{"compound": "Ti₆Ru₅Ir", "space_group": "#71", "method": "r2SCAN", "CIELAB lightness L*": 81, "redness (a*)": 2, "CIELAB b*": -3, "chroma (C*_ab)": 4}
{"compound": "SnGeO3", "space_group": "C2/c", "method": "r2SCAN", "electron effective mass for density of states calculations [m_0]": 0.40, "conduction band effective density of states N_c at room temperature [per cm³]": 6.4e+18, "energy separation to the next conduction band [eV]": 1.17, "m_h* [m_0]": 1.1, "density of states effective mass of holes [m_0]": 1.0, "N_V (300 K) [per cm³]": 2.6e+19}